Crystal & Symmetry & Case & Method & Remark & Work function [eV] \\
\hline
monoclinic Mg$_{3}$ZnAl & C2/m, monoclinic & (110) surface plane, 8.3 Å slab & DFT-LDA & - & 3.60 \\
In2Ga4Te3S3 & - & I substituting for Te (next to 3 Ga) in a sheet, 1 in 9 & DFT (PBEsol) & doubtful & 4.20 \\
tetragonal TiBi & P4/nmm, tetragonal & 2D slab, 1 layer thick & r2SCAN+D3(BJ) & doubtful & 4.34 \\
Ti$_{5}$In & - & (010) thin film, ~12 Å thick & HSE06 hybrid DFT & - & 3.94 \\